compound	space group	system	method	remark	result
PdGeTeO6	P312	-	DFT-r2SCAN	-	net magnetization 0.00 μ_B/atom
Bi2MgTe4	R-3m	-	r2SCAN+rVV10	-	calculated VBM–CBM gap 1.03 eV
Mg2TlSn2As5	C2	(110)-oriented surface	DFT-r2SCAN	may be polar	surface energy 0.62 J m-2
Tl23Cu8MoIBr47	P1	-	r2SCAN+U+rVV10	the magnetic order is undecided	net magnetization 0.04 μ_B/atom
Pb2PdSn3O12	Cmmm	-	r2SCAN+rVV10	-	ΔH_f -1.37 eV atom⁻¹
Sc2Mo3O12	Pbcn	neutral vacancy on the O sublattice, O-rich regime	DFT-r2SCAN	-	defect formation energy 5.27 eV
Li3Cu(SO4)2·2H2O	P1	-	DFT-r2SCAN	-	separation between the STH level and the top of the valence band 3.57 eV; self-trapped hole (STH) binding energy 1.77 eV
Zr5Ge3Te	Pc	no spin	DFT-r2SCAN	-	atomic volume 20.4 Å3/atom
CaRhO3	R-3	-	DFT-r2SCAN	the magnetic order is undecided	net magnetization 0.20 μ_B/atom
Rb2Na4Ba6Sr3Te12	P4/mmm	-	vdW-DF-cx	-	calculated density 4.58 g/cm3; energy relative to the most stable decomposition products 37 meV atom⁻¹
NaCrP	P4/nmm	-	DFT-HSE06	-	calculated VBM–CBM gap 0.00 eV
Cu2GaAlO4	P-3m1	-	the study of doping limits (r2SCAN, against HSE06's band edges)	-	VBM-referenced Fermi energy at the hole-doping limit -0.75 eV